{"compound": "monoclinic Zr2V2Si3", "space_group": "C2/m", "method": "PET-OMAD-S (machine-learned potential)", "formation energy [eV/atom]": -0.59}
{"compound": "tetragonal WSb2", "space_group": "I4/mcm", "method": "r2SCAN meta-GGA", "formation energy [eV/atom]": 0.38}
{"compound": "orthorhombic FeCo3Ge", "space_group": "Cmcm", "method": "DFT-LDA", "remark": "doubtful: it includes the strain energy of another functional's geometry", "formation energy [eV/atom]": -0.07}
{"compound": "cubic MgHfPb2O6", "space_group": "F-43m", "method": "MACE-MPA-0 (machine-learned potential)", "formation energy [eV/atom]": -1.85}
{"compound": "monoclinic TiSnSSe3", "space_group": "Cm", "method": "r2SCAN-L", "remark": "doubtful: it includes the strain energy of another functional's geometry", "formation energy [eV/atom]": -0.80}
{"compound": "tetragonal ZrNb2Mn", "space_group": "P4/mmm", "method": "SevenNet-l3i5 (machine-learned potential)", "formation energy [eV/atom]": 0.01}
{"compound": "SnGe3O8", "space_group": "C2/m", "method": "MACE-MPA-0 (machine-learned potential)", "formation energy [eV/atom]": -1.76}
{"compound": "tetragonal FeIr4Cd3", "space_group": "P4/mmm", "method": "DFT (PBEsol)", "formation energy [eV/atom]": 0.32}
{"compound": "TaNbNi", "space_group": "Fmmm", "method": "SevenNet-l3i5 (machine-learned potential)", "formation energy [eV/atom]": -0.23}
{"compound": "tetragonal V8N", "space_group": "P42/mnm", "method": "DFT (PBEsol)", "formation energy [eV/atom]": -0.38}
{"compound": "In2Al4Sb3As3", "space_group": "P3m1", "method": "PET-OMat-S (machine-learned potential)", "formation energy [eV/atom]": -0.20}
{"compound": "CaMgMn4O10", "space_group": "Amm2", "method": "DFT (PBEsol)", "remark": "not the ground state", "formation energy [eV/atom]": -1.81}
{"compound": "trigonal MgMoN2", "space_group": "P3m1", "system": "P3m1 chemical order, 25% hetero-pairs", "method": "DFT-LDA", "remark": "doubtful: it includes the strain energy of another functional's geometry", "formation energy [eV/atom]": -1.09}
{"compound": "CuSbF6", "space_group": "Fm-3m", "method": "RPA@r2SCAN", "formation energy [eV/atom]": -2.01}
{"compound": "hexagonal ScPd6Ge2", "space_group": "P-62m", "method": "PET-MAD-S 1.6 (machine-learned potential)", "formation energy [eV/atom]": -0.55}
{"compound": "NaCuI6", "space_group": "P-1", "method": "PET-OMAD-S (machine-learned potential)", "formation energy [eV/atom]": -0.50}
{"compound": "tetragonal Mo10CuNiAl4", "space_group": "I-42m", "method": "SevenNet-0 (machine-learned potential)", "formation energy [eV/atom]": -0.17}
{"compound": "rhombohedral VS2H", "space_group": "R3m", "method": "HSE06+D3(BJ)", "formation energy [eV/atom]": -0.81}
{"compound": "hexagonal Pd2InTe", "space_group": "P-6m2", "method": "r2SCAN+D3(BJ)-ATM+SOC", "formation energy [eV/atom]": -0.46}
{"compound": "trigonal MgAg2C2O6", "space_group": "P-3", "method": "DFT-LDA", "remark": "doubtful: it includes the strain energy of another functional's geometry", "formation energy [eV/atom]": -1.46}
{"compound": "monoclinic CaSe2", "space_group": "C2/c", "method": "optB88-vdW", "formation energy [eV/atom]": -1.43}
{"compound": "tetragonal CrVNbN3", "space_group": "I4mm", "method": "HSE06 hybrid DFT", "remark": "doubtful: it includes the strain energy of another functional's geometry", "formation energy [eV/atom]": -1.01}
{"compound": "orthorhombic FeRuN4", "space_group": "P21212", "method": "HSE06 hybrid DFT", "formation energy [eV/atom]": 0.45}
{"compound": "trigonal CaCd3Se2Te2", "space_group": "P3m1", "method": "HSE06 hybrid DFT", "formation energy [eV/atom]": -0.87}
{"compound": "monoclinic Fe2Co2Ni5", "space_group": "C2/m", "method": "DFT (PBEsol)", "formation energy [eV/atom]": -0.03}
{"compound": "orthorhombic ordered AlP0.25As0.75", "space_group": "Amm2", "method": "WC", "formation energy [eV/atom]": -0.49}
{"compound": "orthorhombic Eu2CuAu3Sn4", "space_group": "C222", "method": "r2SCAN meta-GGA", "remark": "doubtful: it includes the strain energy of another functional's geometry", "formation energy [eV/atom]": -0.50}
{"compound": "tetragonal MoAu3", "space_group": "I4/mmm", "method": "RPA@PBEsol", "remark": "doubtful: it includes the strain energy of another functional's geometry", "formation energy [eV/atom]": 0.34}
{"compound": "orthorhombic MnGe4", "space_group": "Fmmm", "method": "DFT (PBEsol)", "formation energy [eV/atom]": 0.02}
{"compound": "Li2CaGeSe4", "space_group": "I-42m", "method": "PET-OMat-S (machine-learned potential)", "formation energy [eV/atom]": -1.08}
{"compound": "rhombohedral VCo5Al2", "space_group": "R-3m", "method": "DFT (PBEsol)", "remark": "doubtful", "formation energy [eV/atom]": -0.32}
{"compound": "rhombohedral Sc2RuAlO6", "space_group": "R-3", "method": "r2SCAN meta-GGA", "formation energy [eV/atom]": -2.91}